Simulation summary

Formula & Symmetry & Case & Method & Remark & Result \\
\hline
Hg2 Se4 Te1 Zn3 & #160 & at p = 6 GPa & HSE06 & - & calculated E_g^dir 0.847 eV \\
delafossite CuInO2 & - & +2.25% [0001]/[11-20] shear strain & HSE06 & doubtful & hole effective mass m_h* harmonically averaged over directions 2.345 mₑ \\